Crystal, Space group, Functional, Absorption cross section per unit volume of a small sphere in water from 400 to 700 nm [μm²/μm³], Absorption cross section per unit volume of a small sphere in water from 700 to 1350 nm [μm²/μm³]
monoclinic Rb4Hg2O, C2/m, DFT (r2SCAN), 27, 22
ScRu2Al, P4/mmm, DFT (r2SCAN), 17, 6.8